Simulation summary

Q: What does r2SCAN+rVV10 give for Sr4PCl5 (space group Immm)?
A: The energy offset between the first and second valence bands is 0.16 eV.

Q: What does r²SCAN give for Zn7Rh (space group Fm-3m, No. 225)?
A: The Drude plasma frequency is 6.39 eV, the square root of the mean-square Fermi velocity is 8.21 ×10⁵ m/s and the λ × ρ_0 is 10.6 ×10⁻¹⁶ Ω m².

Task: estimate the r2SCAN+rVV10 result for YZnInTe3 (space group Cmcm).
Answer: electron effective mass m* 0.48 m_e

Task: estimate the r2SCAN+U result for CoLa2CaO6 (space group P-1, No. 2).
Answer: d_NN(Co–O) 1.88 angstrom, d_NN(Ca–O) 2.23 angstrom and d_NN(La–O) 2.40 angstrom

Task: estimate the r2SCAN+rVV10 result for GaCdCl4 (space group P-1, No. 2).
Answer: in-plane effective electron mass m*_e,∥ 0.73 m_e, conduction-band density-of-states effective mass 0.73 m_e, CB effective density of states at 300 K 1.6e+19 cm⁻³, energy of the next conduction band above the lowest one 0.57 eV, valence-band hole effective mass 6.3 m_e and hole effective mass parallel to the layers 6.0 m_e

Task: estimate the r2SCAN+rVV10 result for platinum ditelluride (space group P63mc, No. 186).
Answer: bulk modulus B 46 GPa

Q: What does r2SCAN+U give for Ba2PuO10P2 (space group C2/m, No. 12)?
A: The mean Bader effective charge Q_B of Ba is 1.71 e, the mean Bader effective charge Q_B of Pu is 2.78 e, the mean Bader effective charge Q_B of P is 3.86 e and the mean Bader effective charge Q_B of O is -1.39 e.

Q: What does r2SCAN+rVV10 give for C15H16N2O3 (space group P-1)?
A: The 2p-projected electron count per N site in the occupied bands is 4.1 and the centroid of the occupied N 2p PDOS (E_VBM = 0) is -5.67 eV.